We ran SevenNet-0 (machine-learned potential) on InAl2NAs2 in I-4m2 and found that its bulk modulus is 82 GPa. When InGa4BP6 in P3m1 is calculated with PBEsol, the bulk modulus is 87 GPa. We ran MACE-MPA-0 (machine-learned potential) on ScGa2Zr3N6 in C2/m and found that its bulk modulus is 205 GPa. When Ba2Bi2O2Se3 in C2/m is calculated with PBEsol, the bulk modulus is 42 GPa. We ran HSE06+D3(BJ) on Zr2PtS4Se2 in P3m1 and found that its bulk modulus is 51 GPa. We ran r2SCAN on Mg2BC2 in I4/mmm and found that its bulk modulus is 112 GPa. We ran PBEsol on ZrNiSi2 in P4/nmm and found that its bulk modulus is 144 GPa. We ran MACE-MPA-0 (machine-learned potential) on Li2ZnSiS2Se2 in C2 and found that its bulk modulus is 40 GPa. We ran PBEsol on KSc2NbO6 in R3 and found that its bulk modulus is 134 GPa. When CaPbO3 in C2/m is calculated with MACE-MPA-0+D3(BJ) (machine-learned potential), the bulk modulus is 97 GPa. When Ga5As4Sb in I-4m2 is calculated with PET-OMAD-S (machine-learned potential), the bulk modulus is 59 GPa. When Pd4Ag3Au in R-3m is calculated with EAM (force field), the bulk modulus is 157 GPa. We ran PET-MAD-S 1.6 (machine-learned potential) on CsAlTe2 in I4/mcm and found that its bulk modulus is 19 GPa. We ran HSE06 on BaRuCoAs2 in I-4m2 and found that its bulk modulus is 87 GPa. When B2Al5As4Sb3 in R3m is calculated with MACE-MPA-0 (machine-learned potential), the bulk modulus is 74 GPa. When MgYCo4 in F-43m is calculated with PET-OMat-S (machine-learned potential), the bulk modulus is 110 GPa. When InGa3Al2N6 in P-4m2 is calculated with PET-OMAD-S (machine-learned potential), the bulk modulus is 175 GPa. We ran PET-OMat-S (machine-learned potential) on MgLa2Al7 in P-4m2 and found that its bulk modulus is 64 GPa. We ran PBEsol on ScAgZnAl in F-43m and found that its bulk modulus is 101 GPa. When CaMg2PAs in P3m1 is calculated with PET-OMAD-S (machine-learned potential), the bulk modulus is 53 GPa. When MgHg3Zn2S2Se4 in P1 is calculated with PBEsol, the bulk modulus is 57 GPa. We ran PBEsol on KNa2N9 in C2/m and found that its bulk modulus is 22 GPa. We ran PBEsol on Ni2InSn in P4/mmm and found that its bulk modulus is 133 GPa. We ran PET-MAD-S 1.6 (machine-learned potential) on Rb5BrI4 in I4/mmm and found that its bulk modulus is 11 GPa. When InGa2PAs2 in Cm is calculated with PET-OMAD-S (machine-learned potential), the bulk modulus is 64 GPa. We ran PBEsol on SrAg2GeS3Se in P1 and found that its bulk modulus is 48 GPa. When Zr3Hf3Ge2Si in P-62m is calculated with PET-OMat-S (machine-learned potential), the bulk modulus is 125 GPa. We ran SevenNet-0+D3(BJ) (machine-learned potential) on CsNa2SbO4 in I-42m and found that its bulk modulus is 37 GPa. We ran PET-OMat-S (machine-learned potential) on Mg2Zn4Se5Te in P3m1 and found that its bulk modulus is 48 GPa. We ran PET-OMat-S (machine-learned potential) on MgScCuAg3 in R3m and found that its bulk modulus is 80 GPa. When HgZn2SeTe2 in Imm2 is calculated with HISS, the bulk modulus is 53 GPa. When Cd2Fe3Si in R-3m is calculated with HSE06, the bulk modulus is 100 GPa.